Calculated properties

We ran HSE06 hybrid DFT on ordered Ga$_{1.5}$Al$_{0.5}$NAs(010) surface [Cm] (thickness t = 3.5 Å) (remark: doubtful: it includes the strain energy of another functional's geometry) and found that its surface formation energy is 0.03 J m-2.
When B$_{4}$P$_{3}$As(11-20) surface [P3m1] (thickness t = 8.1 Å) is calculated with HSE06 hybrid DFT, the surface formation energy is 1.64 J m-2.
We ran HSE06 hybrid DFT on a (110) slab of scandium niobate (ScNbO$_{4}$) [C2/c] (thickness t = 9.0 Å) and found that its surface formation energy is 0.91 J m-2.
We ran PET-OMat-S (machine-learned potential) on Pb$_{3}$SnSe$_{4}$(100) surface [I4/mmm] (thickness t = 6.1 Å) and found that its surface formation energy is 0.09 J m-2.
We ran DFT-LDA on PbSn$_{2}$SSe$_{2}$(110) surface [I4/mmm] (thickness t = 14.8 Å) (remark: doubtful: it includes the strain energy of another functional's geometry) and found that its surface formation energy is 0.41 J m-2.
We ran r2SCAN meta-GGA on LaCoNiP$_{2}$(100) surface [I-4m2] (thickness t = 3.8 Å) and found that its surface formation energy is 1.25 J m-2.
When La$_{3}$Pd$_{2}$Au$_{3}$(110) surface [Cmcm] (thickness t = 7.7 Å) is calculated with DFT-LDA (remark: doubtful: it includes the strain energy of another functional's geometry), the surface formation energy is 1.28 J m-2.
When ordered Hg$_{0.2}$Zn$_{0.8}$Se$_{0.4}$Te$_{0.6}$(11-20) surface [R3m] (thickness t = 6.3 Å) is calculated with HSE06 hybrid DFT, the surface formation energy is 0.23 J m-2.
When ScRu$_{2}$P$_{2}$(100) surface [I4/mmm] (thickness t = 4.0 Å) is calculated with r2SCAN meta-GGA, the surface formation energy is 2.02 J m-2.
When Mg$_{3}$TiNi$_{4}$(110) surface [P4/mmm] (thickness t = 6.3 Å) is calculated with HSE06 hybrid DFT (remark: doubtful: it includes the strain energy of another functional's geometry), the surface formation energy is 1.46 J m-2.
When Mn$_{2}$Ta$_{2}$O$_{7}$(110) surface [C2/m] (thickness t = 10.5 Å) is calculated with GGA-PBEsol (remark: not the ground state), the surface formation energy is 0.57 J m-2.
We ran HSE06 hybrid DFT on PtCuAl(110) surface [F-43m] (thickness t = 4.1 Å) (remark: doubtful: it includes the strain energy of another functional's geometry) and found that its surface formation energy is 1.16 J m-2.
When CoSn$_{4}$(110) surface [I4$_{1}$/acd] (thickness t = 8.7 Å) is calculated with SevenNet-l3i5 (machine-learned potential), the surface formation energy is 0.53 J m-2.
We ran HSE06 hybrid DFT on Zr$_{2}$NbAg(110) surface [P4/mmm] (thickness t = 7.2 Å) (remark: doubtful: it includes the strain energy of another functional's geometry) and found that its surface formation energy is 1.81 J m-2.
When Pd$_{3}$Au$_{3}$Ga$_{2}$(10-10) surface [P-62m] (thickness t = 18.3 Å) is calculated with PET-MAD-S 1.6 (machine-learned potential), the surface formation energy is 1.25 J m-2.
We ran DFT-LDA on ThCr2Si2-type LaCo$_{2}$P$_{2}$(101) surface (thickness t = 10.6 Å) (remark: doubtful: it includes the strain energy of another functional's geometry) and found that its surface formation energy is 1.64 J m-2.
We ran MS-PBEl on HfPdAgAl(110) surface [F-43m] (thickness t = 13.6 Å) and found that its surface formation energy is 1.47 J m-2.
We ran DFT-LDA on UPdGa(10-10) surface [P-62m] (thickness t = 11.7 Å) (remark: doubtful: it includes the strain energy of another functional's geometry) and found that its surface formation energy is 1.95 J m-2.
When ordered GaAs$_{0.8}$Sb$_{0.2}$(100) surface [I-4] (thickness t = 13.6 Å) is calculated with r2SCAN+D3(BJ)-ATM (remark: doubtful: it includes the strain energy of another functional's geometry), the surface formation energy is 1.11 J m-2.
When the (11-20) surface of Ta2V2CN3 [P3m1] (6.2 Å film) is calculated with HSE12 (remark: doubtful: it includes the strain energy of another functional's geometry), the surface formation energy is 1.19 J m-2.
When Au$_{2}$SbTe(11-20) surface [R-3m] (thickness t = 4.0 Å) is calculated with r2SCAN meta-GGA, the surface formation energy is 0.60 J m-2.
When the (100) surface of CdZn4S2Se3 [Imm2] (5.9 Å film) is calculated with HSE06 hybrid DFT, the surface formation energy is 0.41 J m-2.
We ran HSE06 hybrid DFT on Cs$_{3}$TaO$_{4}$(100) surface [I-42m] (thickness t = 6.1 Å) and found that its surface formation energy is 0.18 J m-2.
When Mo$_{3}$Al$_{8}$(100) surface [C2/m] (thickness t = 13.5 Å) is calculated with HSE06 hybrid DFT (remark: doubtful: it includes the strain energy of another functional's geometry), the surface formation energy is 2.57 J m-2.
We ran HSE06 hybrid DFT on Mg$_{3}$La$_{3}$PdIn$_{2}$(10-10) surface [P-62m] (thickness t = 13.2 Å) (remark: doubtful: it includes the strain energy of another functional's geometry) and found that its surface formation energy is 1.04 J m-2.
We ran GGA-PBEsol on BaUTe$_{4}$(100) surface [C2/m] (thickness t = 12.3 Å) and found that its surface formation energy is 0.43 J m-2.
When VCo$_{3}$Ni$_{4}$(100) surface [I4/mmm] (thickness t = 8.6 Å) is calculated with BEEF-vdW (remark: doubtful: it includes the strain energy of another functional's geometry), the surface formation energy is 2.46 J m-2.
When Sc$_{6}$S$_{5}$(110) surface [C2/m] (thickness t = 15.5 Å) is calculated with HISS (remark: doubtful: it includes the strain energy of another functional's geometry), the surface formation energy is 1.17 J m-2.
We ran PET-OMAD-S (machine-learned potential) on Mg$_{2}$La$_{2}$Sb$_{2}$N(100) surface [I4/mmm] (thickness t = 9.1 Å) and found that its surface formation energy is 0.74 J m-2.
We ran r2SCAN meta-GGA on Ge$_{2}$Sb$_{2}$SeTe$_{4}$(010) surface [Cm] (thickness t = 11.8 Å) and found that its surface formation energy is 0.10 J m-2.
When Ag$_{2}$PbBr$_{4}$(110) surface [C2/m] (thickness t = 12.7 Å) is calculated with HSE06 hybrid DFT (remark: doubtful: it includes the strain energy of another functional's geometry), the surface formation energy is 0.12 J m-2.
We ran HISS on the (10-10) surface of KBiTe2 [R-3m] (3.9 Å film) (remark: doubtful: it includes the strain energy of another functional's geometry) and found that its surface formation energy is 0.35 J m-2.